Computed values

formula & case & theory & remark & result \\
\hline
amorphous Al₂O₃ surface bearing 7.2 OH groups per nm² & dichlorobis(cyclopentadienyl)hafnium adsorbed, 1.11 nm² cell, gas at 10 Pa & transition-state theory on optB88-vdW//r²SCAN+rVV10 & not checked against measurements; one patch of a glass that a learned potential made; the slab has a lower form & log10 of the fractional coverage of physisorbed or chemisorbed intact molecules in equilibrium with the gas at 250 °C, not counting reactions -1.2 \\
a-TiO₂ (4.1 OH/nm²) bearing O-MoOF₃* from O-H* + MoOF₄ → O-MoOF₃* + HF & H2 adsorbed, 1.46 nm² cell, gas at 10 Pa & transition-state theory on r²SCAN+rVV10 & not checked against measurements; one patch of a glass that a learned potential made; the reference surface relaxed to a lower form & log10 of the fractional coverage of physisorbed or chemisorbed intact molecules in equilibrium with the gas at 250 °C, not counting reactions -8.1 \\
amorphous SiO₂ surface bearing 4.1 OH groups per nm² & MoCl5 adsorbed on a full inhibitor layer of 1,3-diisopropylimidazol-2-ylidene (bound by IiPr + H* → C9H17N2*; 0.7 per nm²), 1.45 nm² cell, gas at 10 Pa & transition-state theory on r²SCAN+rVV10 & not checked against measurements; one patch of a glass that a learned potential made; the slab has a lower form; with estimated vibrations & log10 of the fractional coverage of physisorbed or chemisorbed intact molecules in equilibrium with the gas at 400 °C, not counting reactions 0.0 \\
bare (110) face of molybdenum & MoCl5 adsorbed on a full inhibitor layer of benzenethiol (bound by PhSH → C6H5* + S* + ½ H2; 2.0 per nm²), less one molecule per cell,, 1.54 nm² cell, gas at 10 Pa & transition-state theory on r²SCAN+rVV10 & not checked against measurements; with estimated vibrations & log10 of the fractional coverage of physisorbed or chemisorbed intact molecules in equilibrium with the gas at 400 °C, not counting reactions 0.0 \\